crystal & symmetry & case & measured & functional & remark & result \\
\hline
hcp cobalt & - & (0001)-oriented surface, film thickness 17.9 Å & - & r²SCAN & - & magnetization M 1.79 μB per atom \\
SnPt3S4Se4 & P-3m1 & - & - & r²SCAN+D3(BJ) & - & unit-cell edge length a 3.658 Å; c-axis lattice parameter 21.63 Å \\
Ag$_3$As$_2$CsRb$_2$ & #166 & neutral As vacancy, relative to the pure elements, supercell of 32 atoms & - & r²SCAN & doubtful & energy of formation 2.96 eV \\
GeNbNi & #139 & (0 0 1)-oriented surface, film thickness 12.9 Å & - & HSE06 & - & computed band gap 0.00 eV \\
AuBi$_4$Pd$_2$ & #166 & (10$\bar{1}$1)-oriented surface, film thickness 7.8 Å & - & HISS & doubtful: it includes the strain energy of another functional's geometry & surface energy per unit area 0.42 J m⁻² \\
B$_4$Fe$_3$W & #7 & - & - & PBEsol+DMFT & - & largest local d moment surviving at long times in the paramagnet 1.156 μB; largest instantaneous d-electron local moment 2.003 μB; quasiparticle mass renormalization 2.840 \\
CdPbSn$_3$Te$_5$ & #8 & - & - & GGA-PBEsol & - & mean atomic volume 30.7 A^3/atom \\
AgPd$_8$ & - & slab cut parallel to the (100) plane, roughly 8 Å in thickness, corresponding to a {110} face of the cubic parent & - & MVS & - & computed band gap 0.00 eV \\
Au$_3$Cu$_3$Zn$_5$ & #8 & - & - & optPBE-vdW & - & density of electronic states g(E) within roughly 0.4 eV on either side of the Fermi level 0.261 states/eV per atom \\
barium fluorosilicate & #225 & - & - & TPSSh & - & computed largest energy gap near the Fermi level 8.567 eV; computed HOMO-LUMO gap 8.567 eV \\
Co$_3$Eu$_2$RuSi$_4$ & #21 & - & - & GGA-PBEsol & - & density of electronic states g(E) within roughly 0.4 eV on either side of the Fermi level 1.613 states/eV per atom; spin polarization near the Fermi level 68.17 %; G$_H$ 85.47 GPa; Hill-averaged Young's modulus 209.6 GPa; highest Γ-point phonon frequency of the simulation cell 416.3 cm⁻¹; maximum local spin moment 6.601 μB \\
O$_9$Te$_4$ & #148 & - & a = 9.32, c = 14.486 Å (single crystal, X-ray diffraction) & r²SCAN+rVV10 & doubtful: two programs disagree under rev-vdW-DF2 & c-axis lattice parameter 14.43 Å \\
CoNiCu & P4/nmm & - & - & HSE06 & - & magnetization M 0.84 μB per atom \\
CaMg5Ag2 & Immm & - & - & PET-OMat-S (machine-learned potential) & - & mean atomic volume 23.3 A^3/atom \\
SnTi$_3$ & #221 & substitutional Sb impurity at the Sn site, sublattice concentration 1/8 & - & HSE06 & - & substitution energy -0.46 eV \\
ordered Mn$_2$CoSi$_{0.5}$Ge$_{0.5}$ & #115 & - & - & PBEsol+DMFT & - & largest local d moment surviving at long times in the paramagnet 2.984 μB; largest instantaneous d-electron local moment 3.263 μB \\
Pd2Au2Ag3 & C2/m & (110) surface, 11.0 Å film & - & SCAN+rVV10 & doubtful: it includes the strain energy of another functional's geometry & surface energy per unit area 1.68 J m⁻² \\
FeInTi$_2$ & - & slab cut parallel to the (110) plane, approximately 8 Å thick, indexed in the ordered unit cell, with Cd on the outermost In sites & - & r²SCAN & - & work function Φ 4.29 eV \\
ordered TiRhAs$_{0.5}$P$_{0.5}$ & #115 & - & - & r²SCAN & - & G$_H$ 63.42 GPa; Hill-averaged Young's modulus 170.0 GPa; mixing energy relative to TiRhAs and TiRhP in the F$\bar{4}$3m structure 4.856 meV/atom; Hill-averaged Poisson ratio 0.341; longitudinal sound velocity v$_l$ (polycrystalline) 6.140 km s⁻¹; polycrystalline transverse sound velocity 3.020 km s⁻¹ \\
AsCu$_4$La$_2$P$_2$ & #20 & - & - & GGA-PBEsol & - & density of electronic states g(E) within roughly 0.4 eV on either side of the Fermi level 0.456 states/eV per atom; mixing energy relative to La$_2$Cu$_4$P$_3$ and La$_2$Cu$_4$As$_3$ in the I$\bar{4}$m2 structure -8.111 meV/atom \\
CoGeTi & - & slab cut parallel to the (10$\bar{1}$0) plane, approximately 10 Å thick, indexed in the unit cell of the ordered structure & - & r²SCAN & - & work function Φ 4.78 eV \\
CaCr2O6 & C2/m & Y substituting for Ca, 1 in 4 & - & GGA-PBEsol & - & computed HOMO-LUMO gap 0.000 eV \\
SbTeY$_2$ & #123 & (1 1 0)-oriented surface, film thickness 12.2 Å & - & r²SCAN+SOC & - & work function Φ 3.18 eV \\
Bi$_2$In$_3$Sr$_2$ & #12 & (1 1 0)-oriented surface, film thickness 9.5 Å & - & GGA-PBEsol & - & surface energy per unit area 0.44 J m⁻² \\
BaGa$_2$Pd$_5$ & #71 & - & - & PET-OMat-S (machine-learned potential) & - & G$_H$ 37.30 GPa; Hill-averaged Young's modulus 98.01 GPa; Hill-averaged Poisson ratio 0.314; longitudinal sound velocity v$_l$ (polycrystalline) 3.959 km s⁻¹; polycrystalline transverse sound velocity 2.062 km s⁻¹; Debye temperature derived from elastic moduli 256.8 K \\
AuMgPdY & - & slab cut parallel to the (110) plane, ≈12 Å thick, Au → Cu substitution at the outermost Au sites & - & vdW-DF3-opt2 & - & density of electronic states g(E) within roughly 0.2 eV on either side of the Fermi level 0.600 states/eV per atom \\
BiGaHf$_2$Pt$_2$ & #122 & - & - & GGA-PBEsol & - & harmonic mean of the directional hole effective masses 0.368 mₑ \\
O1-nickel dioxide & #164 & substitutional Cu impurity at the Ni site, sublattice concentration 1/9 & - & r²SCAN+D3(BJ) & - & net magnetic moment of the simulation cell (spin only) 1 μB; maximum local spin moment 0.540 μB \\
InSnZn & #216 & substitutional Ga impurity at the Zn site, sublattice concentration 1/8 & - & HSE06 & - & substitution energy 0.11 eV \\
Pt$_3$S$_5$Se & - & substitutional Al impurity at the Pt site (next to 6 S) in a sheet, sublattice concentration 1/9 & - & vdW-DF2 & doubtful: it includes the strain energy of another functional's geometry & substitution energy -1.44 eV \\
PtRhSi & #216 & neutral Pt-on-Rh antisite defect, cell size N$_{atoms}$ = 48 & - & GGA-PBEsol & - & density of electronic states g(E) within roughly 0.4 eV on either side of the Fermi level 0.302 states/eV per atom \\
Nb$_2$W & - & slab cut parallel to the (001) plane, ≈10 Å thick, Nb → Ta substitution at the outermost Nb sites & - & LDA & - & density of electronic states g(E) within roughly 0.2 eV on either side of the Fermi level 1.123 states/eV per atom \\